Computed values

Q: What does HSE06 give for NbHg2F6 (10-10) [P-31m] (17.3 Å thick) (remark: doubtful: it includes the strain energy of another functional's geometry)?
A: The surface energy σ is 0.09 J m-2.

Q: What does PET-OMAD-S (machine-learned potential) give for the (110) surface of AuSnBi [F-43m] (7.2 Å film)?
A: The surface energy σ is 0.44 J m-2.